Calculated properties

Formula & Symmetry & System & Theory & Static relative permittivity supplied to AMSET & Effective PO phonon energy ħω_PO [meV] \\
\hline
SnGa4Sb2Te & I-42m, tetragonal & - & phonons at Γ and the response to a field (r2SCAN+rVV10) & 17.4 & 22 \\
InLaPbTe3 & Imm2, orthorhombic & temperature: 600, bands: hse06, carriers: holes, doping: 19 & phonons at Γ and the response to a field (r2SCAN+rVV10) & 42.3 & 13 \\